With DFT-HSE06, we obtain for Cu₃Bi₂LuO₃Se₃ [Pmmn, No. 59] a calculated direct band gap of 1.85 eV and a calculated Eg (with SOC) of 1.34 eV.

Calculations on Cr₂CN [P6̄m2, No. 187] with DFT-r2SCAN yield a mean atomic volume of 8.0 Å^3/atom.

With DFT-r2SCAN, we obtain for Ta₂LaCsO₇ [Pmc2₁, No. 26] a mean atomic volume of 15.7 Å^3/atom.

Calculations on Be₂ZnHgTe₄ [P222₁, No. 17] with r²SCAN+rVV10 yield a modulus of rigidity of 28 GPa and an E-modulus of 72 GPa.

Calculations on Cu₂SrGe₂ [I4/mmm, No. 139] with DFT-r2SCAN yield a formation energy of -0.40 eV per atom.

Calculations on the (101) surface of Te₇O₆F₃₀ [P1̄, No. 2] with r²SCAN+rVV10 yield a γ_surf of 0.16 J m⁻².

With r²SCAN+rVV10, we obtain for Hg₁₀MgSrSe₄S₈ [P1, No. 1] (treated as non-magnetic) a theoretical density of 7.16 g cm⁻³ and an E_coh of 2.42 eV per atom.

Calculations on Hf8N [P2/m] with DFT-r2SCAN yield a mean atomic volume of 20.2 Å^3/atom.

With DFT-HSE06, we obtain for ThCeO₄ [Pmmn, No. 59] a calculated direct band gap of 3.58 eV.

With r²SCAN+rVV10, we obtain for the (201) surface of AcI3 [P21/m] a γ_surf of 0.18 J m⁻².

With DFT-PBEsol, we obtain for Li2CuAl [Pmmm] a mean atomic volume of 13.6 Å^3/atom.

Calculations on ZrLu₂CaS₆ [C2/m, No. 12] with r²SCAN+rVV10 yield a total magnetic moment per atom of 0.00 μ_B/atom.

With DFT-PBEsol, we obtain for Nb₁₆Ca₆TlRbO₃₂ [P1, No. 1] a total magnetic moment per atom of 0.00 μ_B/atom.

Calculations on NbTaHf₂Ba₃O₁₂ [Cm, No. 8] with DFT-HSE06 yield a total magnetic moment per atom of 0.00 μ_B/atom.

Calculations on Ca₁₅ScAsO₄₈Se₁₅ [P1, No. 1] with r²SCANh yield a total magnetic moment per atom of 0.00 μ_B/atom.

With DFT-r2SCAN, we obtain for Sc₈TlSe₃S₉ [Cm, No. 8] a modulus of rigidity of 23 GPa and an E-modulus of 58 GPa.

With r²SCAN+rVV10, we obtain for LaYO₂CN₂ [P2/m, No. 10] a total magnetic moment per atom of 0.00 μ_B/atom.

Calculations on KNiP [P4/nmm] with DFT-r2SCAN yield a compression modulus of 14 GPa.

With DFT-r2SCAN, we obtain for Al₂ZnGeAs₄ [Cmc2₁, No. 36] an ε∞ (r2SCAN) of 10.29.

With DFT-r2SCAN, we obtain for the (001) surface of NiIr2Sn3 [Cmmm] (remark: on (001), nearest to Ni) a H₂ dissociation barrier starting from the gas-phase molecule at the r2SCAN level of 0.09 eV, a H₂ dissociation TS energy (r2SCAN) of -0.04 eV and a r2SCAN dissociative adsorption energy of H₂ (adjacent fragments) of -1.38 eV.

Calculations on PbHg6In8Te20 [I-4] with r²SCAN+rVV10 yield a theoretical density of 6.59 g cm⁻³, an E_compound − E_competing phases of 33 meV per atom and an E_coh of 2.57 eV per atom.

With r²SCAN+rVV10, against HSE06's band edges, we obtain for an O monovacancy in AlInO₃ [Pnma, No. 62] a depth of the donor charge transition level from the CBM of 1.31 eV, a deepest defect energy level (above the VBM or below the CBM, whichever is closer) of 1.61 eV, a defect-related photoluminescence (PL) peak energy of 1.60 eV and a classical capture barrier height in the configuration coordinate diagram of 0.54 eV.

With DFT-r2SCAN, we obtain for ordered ZrSn₀.₅Si₁.₅ [Cmcm, No. 63] a formation energy of -0.54 eV per atom.

Calculations on MgBe3Te4 [I-42m] with r²SCAN+rVV10 yield a modulus of rigidity of 30 GPa and an E-modulus of 75 GPa.

With G0W0 from HSE06, we obtain for ordered Hg₀.₇₅Zn₀.₂₅Te [I4̄2m, No. 121] (start: HSE06) a lowest direct QP gap from one-shot GW starting from HSE06 of 0.60 eV and an Eg^dir − Eg (HSE06+G0W0) of 0.00 eV.

With the study of doping limits (r²SCAN, against HSE06's band edges), we obtain for moissanite-6H (SiC) a p-type dopability limit above the valence band edge of -0.69 eV and a CBM energy minus n-type Fermi-level pinning energy of -1.63 eV.

Calculations on the (010) surface of ZnBeSi₂As₄ [Pc, No. 7] (slab: large) with the study of adsorption in HSE06 (starting from r²SCAN's structures) yield an energy of hydrogen adsorption with the Heyd–Scuseria–Ernzerhof (HSE06) functional of -0.41 eV.

With DFT-r2SCAN, we obtain for the (001) surface of PaP2 [P4/nmm] a γ_surf of 0.80 J m⁻².

With DFT-r2SCAN, we obtain for ullmannite-type IrBiSe a formation energy of -0.32 eV per atom.

Calculations on VPdTe₂ [Pmna, No. 53] (scheme: MBD-FI, parts: layers) with HSE06 without dispersion (on r²SCAN+rVV10's structures) yield an E_exf (HSE06, no dispersion) of 0.6 meV/Å^2.

Calculations on Mg₂SrAs₂ [P6₃/mmc, No. 194] with HSE06 with spin-orbit coupling where it matters, averaged at 300 K, over all directions yield an avg. mh* at the HSE06 level of 0.41 m_0.

Calculations on the (210) surface of Ag16Mg7SnGe8Se32 [P-4] with DFT-r2SCAN yield a γ_surf of 0.42 J m⁻².